formula & symmetry & case & functional & theoretical energy gap including spin-orbit interaction [eV] & theoretical band gap bowing parameter [eV] \\
\hline
MgSi(P$_{0.75}$As$_{0.25}$)$_2$ & No. 122 & statistically disordered mixed crystal & HSE & 1.88 & 0.31 \\